DD-RSH-CAM run on Zn4MgSeTe4 (No. 160) finished: calculated Eg^dir = 2.112 eV
MACE-MPA-0 (machine-learned potential) run on LaEr2Tl (P4/mmm) finished: elastic stiffness constant C44 = 32.18 GPa, Poisson's ratio from the Hill-averaged bulk and shear moduli = 0.298, longitudinal sound velocity vl (polycrystalline) = 2.921 km s⁻¹, polycrystalline shear wave velocity = 1.567 km s⁻¹, Debye temperature from elastic constants = 166.7 K
r2SCAN run on In2La3 (No. 71), ε_biax = -3.6% in the (010) plane, all other strains zero (remark: without LO-TO splitting) finished: highest phonon wavenumber at q = 0 (without LO–TO splitting) = 165 cm^-1
PBEsol run on AuSbSe2 (R-3m) finished: density of states N(E) averaged over approximately EF ± 0.2 eV = 0.320 states/eV per atom, average Fermi velocity = 8.692 10⁵ m/s, Voigt–Reuss–Hill shear modulus = 20.25 GPa, E_Hill = 56.25 GPa, elastic stiffness constant C11 = 115.4 GPa, elastic stiffness constant C12 = 71.74 GPa